Calculated properties

PbSrGeSe4 (Ama2), +3.6% shear strain between [100] and [010] by PET-OMat-S (machine-learned potential) => energy difference ΔE with respect to the unstrained lattice -0.060 meV atom⁻¹, shear stress component 0.172 GPa
LiAg2SbSe4 (I-42m) by r2SCAN => average volume per atom 27.3 A^3/atom
CdPbF4 (P4/mmm) by LAK => conduction-band effective mass 0.48 m₀
β-Ga2Se3 (Cc), +5.4% shear strain between [100] and [010] by PBEsol => conduction-band effective mass 0.13 m₀
Hf6N6TeS2 (P-31m) by r2SCAN => formation enthalpy -1.83 eV per atom
MoW3S7Te (P3m1) by r2SCAN+D3(BJ) => harmonic mean of the directional hole effective masses 1.146 m₀
Ga2Ag2Y (I4/mmm), at 7.5 GPa by SCAN+rVV10 => computed band-gap energy 0.00 eV
TiZnCu2Se4 (I-42m) by SevenNet-0 (machine-learned potential) => polycrystalline shear modulus in the Voigt-Reuss-Hill approximation 14.63 GPa, aggregate Young's modulus Y (VRH) 40.38 GPa, elastic stiffness c11 66.73 GPa, elastic stiffness c12 52.49 GPa, elastic stiffness c13 49.32 GPa, elastic stiffness c33 68.63 GPa
BiIn3Au2Ag10 (Pmmm) by PBEsol => formation enthalpy -0.04 eV per atom
Cr2Mo2C3 (C2/m) by PBEsol => computed band-gap energy 0.00 eV
CdAlPTe (R3m) by MS2 => harmonic mean of the directional hole effective masses 0.276 m₀
Fe4CaSb12 (Im-3) by PBEsol => net magnetization 0.11 Bohr magnetons per atom